First-principles data

At the DFT-PBEsol level, the (101) surface plane of Ti4FeZn in #123 (11.3 Å film) shows a work function φ of 3.3 eV.
At the r²SCAN+rVV10 level, the (11-20) surface of SrMgPd2 in R-3m (9.0 Å film) shows a work function φ of 3.5 eV.
At the DFT-PBEsol level, the (001) surface plane of TaMoB in #63 (7.9 Å film) shows a work function φ of 4.0 eV.
According to DFT-PBEsol, cadmium replacing indium in a sheet of InSbGeTe4 (1 in 4) (remark: doubtful) has a work function φ of 4.8 eV.
At the HSE12s level, the (10-10) surface plane of ZrCu2Sn in #194 (11.1 Å film) shows a work function φ of 3.4 eV.
According to DFT-PBEsol, the (110) surface plane of Hf5VRu4 in #123 (9.1 Å film) (remark: doubtful) has a work function φ of 4.3 eV.
According to r²SCAN+SOC, the (100) surface plane of CaAu2GaAl in #129 (6.5 Å film) has a work function φ of 3.9 eV.
At the DFT (LDA) level, the (100) surface plane of Ir2Si in #62 (7.9 Å film) shows a work function φ of 5.1 eV.
According to DFT-PBEsol, the (010) surface plane of Ba3In4Ge2 in #12 (9.5 Å film) has a work function φ of 3.4 eV.
At the DFT-r2SCAN level, the (10-10) surface of MgScPd4Ga2 in R-3m (3.8 Å film) shows a work function φ of 3.7 eV.
According to DFT-r2SCAN, the (100) surface plane of TaNb7 in #139 (11.6 Å film) has a work function φ of 4.6 eV.
According to DFT-PBEsol, the (0001) surface of In6Sn7 in R-3m (10.1 Å film) has a work function φ of 4.0 eV.
At the DFT-PBEsol level, the (110) surface plane of IrCo4Al5 in #123 (4.1 Å film) shows a work function φ of 4.9 eV.
According to DFT-HSE06, a (100) film of Sc3SiSe (about 15 Å thick (on the ordered crystal's own axes), with Ga for the outermost Sc) has a work function φ of 4.6 eV.
At the vdW-DF2 level, a nanosheet of Nb2Se shows a work function φ of 4.4 eV.
According to DFT-r2SCAN, the (11-20) surface of Nb4AlC2P in P-6m2 (4.8 Å film) has a work function φ of 3.9 eV.